Crystal; System; Method; Remark; Result
Ru(0001) with a (2×2) overlayer of 0.25 ML O in hcp hollow sites; "reaction Hf(NMe2)4 → C8H23HfN4* + H* (by C-H scission, on the surface's metal atoms; Hf(NMe2)4 = tetrakis(dimethylamido)hafnium) at a full inhibitor layer of aniline (bound by aniline → C6H6N* + ½ H2; 4.0 per nm²), surface cell area 1.76 nm²"; optB88-vdW//r2SCAN+rVV10; not checked against measurements; "E_TS relative to the separated reactants 0.71 eV; surface reaction barrier starting from the adsorbed state 1.59 eV; E_TS(inhibited) − E_TS(uninhibited), each at its best site 2.77 eV"
amorphous HfO2 with 6.7×10¹⁴ OH/cm²; "reaction O-H* + ZrCl4 → O-ZrCl3* + HCl at a full inhibitor layer of aniline (bound by aniline + OH* → C6H6N* + H2O; 4.2 per nm²), surface cell area 1.19 nm²"; rev-vdW-DF2//r2SCAN+rVV10; "not checked against measurements; one patch of a glass that a learned potential made"; "E_TS relative to the separated reactants 0.85 eV; surface reaction barrier starting from the adsorbed state 1.34 eV; E_TS(inhibited) − E_TS(uninhibited), each at its best site 2.17 eV; reaction energy before product desorption, relative to the separated reactants -0.37 eV; net reaction energy with reactants and products at infinite separation -0.11 eV"
clean W(110); "reaction Al(iBu)3 → C12H26Al* + H* (by C-H scission; Al(iBu)3 = triisobutylaluminium) at a full inhibitor layer of (dimethylamino)trimethylsilane (bound by SiMe3(NMe2) → SiC5H14N* + ½ H2; 2.0 per nm²), surface cell area 1.48 nm²"; optB88-vdW//r2SCAN+rVV10; "not checked against measurements; the inhibitors move aside, over an unknown barrier"; "E_TS relative to the separated reactants 0.57 eV; surface reaction barrier starting from the adsorbed state 1.63 eV; E_TS(inhibited) − E_TS(uninhibited), each at its best site 2.66 eV; reaction energy before product desorption, relative to the separated reactants -0.41 eV"
clean Cu(111); "reaction Ru(EtCp)2 → Ru(EtCp)* + EtCp* (Ru(EtCp)2 = bis(ethylcyclopentadienyl)ruthenium) at a full inhibitor layer of imidazole (bound by imidazole → C3H3N2* + ½ H2; 6.1 per nm²), surface cell area 1.48 nm²"; optB88-vdW//r2SCAN+rVV10; "not checked against measurements; a surface atom is drawn up, over an unknown barrier; from a constrained structure, not a true saddle"; "E_TS relative to the separated reactants 3.46 eV; surface reaction barrier starting from the adsorbed state 4.30 eV"